Computed values

With RPBE, we obtain for adsorbed methanol on the bare (0001) surface of ruthenium (intact molecule, surface coverage 0.99 nm^-2) a shortest bond from adsorbate O to surface Ru of 2.39 Å.